According to r2SCAN meta-GGA, an O atom (bonded to 2 In, 1 Ga and 1 Zn at 1.97 to 2.26 Å) in melt-quenched amorphous InGaZnO4 (quench rate 3 K/ps) (quenched, defect-free, sample ID 1) (remark: such values missed their lab check; a learned potential made the glass) has a ¹⁷O QCC (C_Q) of 1.69 MHz and a quadrupolar asymmetry parameter ηQ of 0.53.
At the LAK on r2SCAN geometries level, an O atom (bonded to 3 Ga; 2.67 Å from the defect) at an O vacancy holding one H (charge -1; as H on metal; the missing O was bonded to 3 Ga; nearest metals Ga at 2.1 Å, Ga at 2.2 Å, Ga at 2.3 Å, Ga at 3.1 Å and Ga at 3.7 Å) in non-crystalline In-Ga oxide of metal composition In:Ga = 1:5 (remark: such values missed their lab check; a learned potential made the glass; metals trap two of the electrons, and in HSE06 such forms are almost never as stable as charge +1; includes a lasting rearrangement of the glass) shows a ¹⁷O QCC (C_Q) of 4.50 MHz.
According to LAK on r2SCAN geometries, an O atom (bonded to 2 In and 1 Ga; 3.50 Å from the defect) at interstitial H (charge +1; as a hydroxyl; nearest metals In at 2.7 Å, Ga at 2.9 Å, In at 2.9 Å, Ga at 3.2 Å and Ga at 3.3 Å) in amorphous In-Ga-Zn-O (In:Ga:Zn = 1:2:1) (remark: such values missed their lab check; a learned potential made the glass; includes a lasting rearrangement of the glass) has a ¹⁷O QCC (C_Q) of -4.05 MHz.
At the HSE06 on r2SCAN geometries level, an O atom (bonded to 1 In, 1 Ga and 2 Zn; 2.82 Å from the defect) at an O vacancy holding two H (charge 0; as two H on metals; the missing O was bonded to 1 In, 1 Ga and 2 Zn; nearest metals Ga at 1.8 Å, Zn at 1.8 Å, Zn at 2.5 Å, In at 2.9 Å and Zn at 3.5 Å) in amorphous In-Ga-Zn-O (In:Ga:Zn = 1:3:6) (remark: such values missed their lab check; a learned potential made the glass; includes a lasting rearrangement of the glass) shows a ¹⁷O QCC (C_Q) of 2.77 MHz.
According to r2SCAN with semicore states, an O atom (bonded to 3 In and 1 Ga at 1.93 to 2.50 Å) in amorphous In-Ga-Zn-O (In:Ga:Zn = 10:1:1) (quenched, defect-free, sample ID 3) (remark: such values missed their lab check; a learned potential made the glass) has a ¹⁷O QCC (C_Q) of 3.52 MHz.
According to r2SCAN meta-GGA, an O atom (bonded to 3 Ga; 3.87 Å from the defect) at interstitial H (charge +1; as a hydroxyl; nearest metals Ga at 2.4 Å, Ga at 2.5 Å, Ga at 2.7 Å, Ga at 3.1 Å and Ga at 3.3 Å) in amorphous Ga2O3 (remark: such values missed their lab check; a learned potential made the glass; includes a lasting rearrangement of the glass) has a ¹⁷O QCC (C_Q) of 4.51 MHz and a quadrupolar asymmetry parameter ηQ of 0.48.
At the r2SCAN meta-GGA level, an O atom (bonded to 1 In, 1 Ga and 1 Zn; 2.79 Å from the defect) at an O vacancy holding one H (charge -1; as H on metal; the missing O was bonded to 2 Ga and 1 Zn; nearest metals Zn at 1.2 Å, Ga at 1.8 Å, Ga at 2.2 Å, Zn at 3.1 Å and Zn at 3.6 Å) in amorphous In-Ga-Zn oxide (In:Ga:Zn = 1:3:2) (remark: such values missed their lab check; a learned potential made the glass; metals trap two of the electrons, and in HSE06 such forms are almost never as stable as charge +1; includes a lasting rearrangement of the glass) shows a ¹⁷O QCC (C_Q) of 4.46 MHz and a quadrupolar asymmetry parameter ηQ of 0.37.
At the r2SCAN meta-GGA level, an O atom (bonded to 1 In and 2 Ga at 1.84 to 2.17 Å) in non-crystalline In-Ga oxide of metal composition In:Ga = 1:1 (quenched, defect-free, sample ID 1) (remark: such values missed their lab check; a learned potential made the glass) shows a ¹⁷O QCC (C_Q) of 4.69 MHz and a quadrupolar asymmetry parameter ηQ of 0.80.
According to r2SCAN meta-GGA, an O atom (bonded to 1 In, 1 Ga and 1 Zn; to 2 In, 1 Ga and 1 Zn without the defect; 3.26 Å from the defect) at an O vacancy holding two H (charge 0; as two H on metals; the missing O was bonded to 4 In; nearest metals In at 2.1 Å, In at 2.2 Å, In at 2.6 Å, In at 2.6 Å and In at 3.3 Å) in amorphous In-Ga-Zn-O (In:Ga:Zn = 4:2:3) (remark: such values missed their lab check; a learned potential made the glass) has a ¹⁷O QCC (C_Q) of 3.71 MHz and a quadrupolar asymmetry parameter ηQ of 0.31.